Calculations on a neutral Ca vacancy (V_{Ca}) in tetragonal calcium platinum tin silicide Ca2Pt4SnSi3 (No. 115) (30-site supercell, all Δμ = 0 relative to the elemental phases) with PET-OMat-S (machine-learned potential) yield an E_form of 3.10 eV. With SCAN+rVV10, we obtain for an In-for-Si substitution (In_{Si}) in rhombohedral SiBiSe3 (No. 148) (sublattice concentration 1/6) (remark: doubtful) a total spin moment per cell of 0.126 Bohr magnetons and a largest local magnetic moment (spin contribution) of 0.011 Bohr magnetons. Calculations on a neutral Zn vacancy in K2ZnPo2 (Ibam) (30-atom cell) with LC-ωPBE (remark: doubtful) yield a calculated largest spacing between adjacent energy levels near the Fermi level of 5.215 eV. With r²SCAN, we obtain for a Mg-for-Bi substitution (Mg_{Bi}) (site 1 of 2) in rhombohedral barium bismuthate (No. 148) (dopant: Mg, 25%) a lattice constant a of 5.989 angstrom, a c-axis lattice parameter of 14.70 angstrom, a mean distance between the dopant and its 6 nearest neighbours of 2.118 angstrom and a volumetric strain based on volume per atom of -8.150 %. With HSE06, we obtain for Mg substituting for Al in Al6Ge5 (R-3c) (1 in 24) a calculated largest spacing between adjacent energy levels near the Fermi level of 0.652 eV and a calculated HOMO-LUMO gap of 0.000 eV. Calculations on a neutral Al vacancy (next to 8 Al, 2 Mo and 2 W) in TiWMoAl9 (Fmm2) (36-atom cell, from the pure elements) with r²SCAN+SOC (remark: doubtful: it includes the strain energy of another functional's geometry) yield an E_form of 1.11 eV. With LDA, we obtain for trigonal intermetallic Hf3Co2Zn3 (No. 157) a near-Fermi-level density of states (DOS, window half-width ≈ 0.4 eV) of 0.677 states/eV per atom. With GAM, we obtain for an As-for-Se substitution (As_{Se}) in monoclinic HgCu2GeS3Se (No. 8) (sublattice concentration 1/4) (remark: doubtful: it includes the strain energy of another functional's geometry) a substitution energy of 1.03 eV. Calculations on CoNi5 (P4/mmm) with EAM (force field) (remark: without LO-TO splitting) yield a maximum zone-center phonon frequency (no LO-TO splitting) of 326 cm^-1. With SCAN+rVV10, we obtain for a sheet of Bi2Sb2S3Te3 an ionization potential of 5.23 eV. Calculations on a (101) film of intermetallic RuIrCu (~10 Å thick, outermost Cu replaced by Rh) with r²SCAN yield an electron work function of 4.77 eV. With HSE06, we obtain for the (1 0 0) face of tetragonal intermetallic WFePt2 (No. 139) (film 3.8 angstroms in thickness) a net magnetic moment μ of 0.77 Bohr magnetons per atom. Calculations on a neutral S vacancy (V_{S}) (site 9 of 9) in triclinic Sn8Ge2S9Se (No. 1) (40-site supercell, all Δμ = 0 relative to the elemental phases) with PET-OMAD-S (machine-learned potential) yield an E_form of 1.75 eV. Calculations on a neutral interstitial H atom (H_{i}) in tetragonal intermetallic MgZr2Ti (No. 123) (36-site supercell, all Δμ = 0 relative to the elemental phases) with HSE06 (remark: doubtful: it includes the strain energy of another functional's geometry) yield an E_form of -0.86 eV. Calculations on the (10-10) face of trigonal ordered TaW4.5Mo0.5 (No. 164) (film 7.8 angstroms in thickness) with EAM (force field) yield a surface energy γ of 2.88 J m⁻². Calculations on triclinic magnesium cadmium zinc telluride MgCd2ZnTe4 (No. 1) with PBEsol yield a calculated largest spacing between adjacent energy levels near the Fermi level of 1.186 eV and a calculated HOMO-LUMO gap of 1.186 eV. Calculations on tetragonal intermetallic Rh4NiIn5 (No. 123) with r²SCAN yield a lattice constant a of 3.150 angstrom and a c-axis lattice parameter of 16.32 angstrom. With SOGGA, we obtain for the (11-20) face of trigonal Zr4Sb2AsP (No. 164) (film 3.8 angstroms in thickness) (remark: doubtful: it includes the strain energy of another functional's geometry) a surface energy γ of 1.41 J m⁻². With r²SCAN, we obtain for a neutral H interstitial in CsC2O2 (C2/m) (40-atom cell) a maximum host-atom displacement of 0.395 angstrom. With SevenNet-0+D3(BJ) (machine-learned potential), we obtain for the (0 0 1) face of monoclinic sodium titanium oxide Na2TiO3 (No. 15) (film 5.0 angstroms in thickness) a surface energy γ of 1.03 J m⁻². With HSE06, we obtain for the (110) surface of NbNiSn (F-43m) (6.3 Å film) a near-Fermi-level density of states (DOS, window half-width ≈ 0.2 eV) of 0.475 states/eV per atom. Calculations on the (010) surface of Ti2HfMoC4 (C2/m) (7.7 Å film) with HSE06 yield a near-Fermi-level density of states (DOS, window half-width ≈ 0.2 eV) of 0.268 states/eV per atom. Calculations on a S-for-O substitution (S_{O}) in rhombohedral strontium zinc oxide (No. 166) (sublattice concentration 1/14) with r²SCAN yield a substitution energy of 1.92 eV. Calculations on the (11-20) surface of AgCuF6 (R-3) (5.2 Å film) with SevenNet-0 (machine-learned potential) yield a surface energy γ of 0.30 J m⁻².